DFT results

According to a constant relaxation time in r2SCAN with spin-orbit coupling, CaNd3ON3 (space group #123) (temperature: 600, doping: 20) has a Seebeck coefficient at 600 K and an electron concentration of 10²⁰ cm⁻³ in the constant relaxation time approximation of -99 μV K⁻¹ and a Seebeck coefficient at 600 K and a hole concentration of 10²⁰ cm⁻³ in the constant relaxation time approximation of 238 μV K⁻¹.
At the r²SCAN level, Zr4RuRh (space group #97) shows a V/N of 20.2 A^3/atom.
According to r²SCAN, Re4RuAl2 (space group I4/mmm) has a V/N of 14.2 A^3/atom.
In experiments on Li3N (phase not stated), the density is 1.27 g/cm³ (hexagonal). At the r²SCAN level, Li3N (space group #223) shows a crystallographic density D_x of 1.84 g/cm³, a ΔE vs. competing phases of 194 meV per atom and an E_coh per atom of 2.63 eV atom⁻¹.
According to r2SCAN+rVV10, Ba2ZnF6 (space group I4/mmm) has a theoretical minimum direct band gap of 6.74 eV.
According to r²SCAN, Pt5TlAs (space group #123) has a crystallographic density D_x of 17.78 g/cm³, an E_coh per atom of 4.94 eV atom⁻¹ and an electronic density of states at the Fermi level N(E_F) of 0.166 per eV per atom.
Experimentally, Ga2S3 (β, monoclinic, Cc) has a size of the birefringence of 0.0239 (single crystal). At the r2SCAN, of the electrons alone level, Ga2S3 (space group #59) shows a birefringence of 0.249 and a refractive index of 2.241.
At the r2SCAN+rVV10 level, Zn2P2Se6 (space group #12) shows a theoretical E_gap of 1.61 eV.
At the GGA-PBEsol level, Ba3TlN (space group P63/mmc) shows a ΔE_f of -0.51 eV atom⁻¹.
At the GGA-PBEsol level, Pb2WO5 (space group #9) shows a ΔE_f of -1.73 eV atom⁻¹.
At the linear response in r2SCAN level, cubic Laves phase LaAl2 (space group #227) shows an electron-phonon interaction constant λ of 0.63.
At the r²SCAN level, LiCuSn (space group #194) shows a room-temperature resistivity of 15.3 uOhm cm.
At the r²SCAN level, Mn2AlB4 (space group #71) shows a V/N of 8.4 A^3/atom.
According to DD-r2SCANH with spin-orbit coupling, KNaPdTe2 (space group #36) has an energy by which the lowest direct gap exceeds the band gap with the DD-r2SCANH functional of 0.46 eV.
According to r2SCAN+rVV10, La3Ge2Br3 (space group #12) has a net magnetic moment μ of 0.00 μB per atom.
According to r²SCAN, NaCdF3 (space group #148) has a crystallographic density D_x of 4.30 g/cm³ and an E_coh per atom of 3.60 eV atom⁻¹.
According to r2SCAN+rVV10, Ge3Se2Br2 (space group #8) has a net magnetic moment μ of 0.00 μB per atom.
According to an optimally tuned hybrid, Li6TiSi2O9 (space group #36) has a theoretical E_gap of 6.96 eV.
At the r²SCAN level, CsCaAlTe3 (space group #63) shows an electronic contribution to the dielectric constant from r2SCAN of 4.93.
At the HSE level, BaCl2 (space group P4/nmm) shows a theoretical E_gap of 5.69 eV.
At the GGA-PBEsol level, LiLaSnSi (space group #63) shows a room-temperature resistivity of 25.0 uOhm cm.
At the r²SCAN level, layered LiRhO2 (temperature: 300, grain: 20) shows a κ_L along the highest-κ direction at 300 K (r2SCAN, BTE) of 8.37 W/mK, a r2SCAN-BTE orientationally averaged lattice thermal conductivity at 300 K in the isotopically pure limit of 6.55 W/mK, a four-phonon scattering rate of heat-carrying phonons normalized to their total rate at 300 K (Boltzmann equation, r2SCAN functional) of 32 % and a Λ at κ_cum/κ_L = 0.5 (r2SCAN phonon BTE, 300 K) of 7.9 nm.
According to r²SCAN, RbNi3HgS2 (space group R-3m) (remark: the magnetic order is undecided) has a largest site-resolved magnetic moment of 0.07 Bohr magnetons, a J_s of 0.00 T, a magnitude of the spin polarization at the Fermi level of 0.0 % and a magnetic energy difference ΔE = E_other − E_FM (lowest-energy other order) of -1 meV per magnetic atom.
According to r2SCAN+rVV10, NaBeF3 (space group #9) has a net magnetic moment μ of 0.00 μB per atom.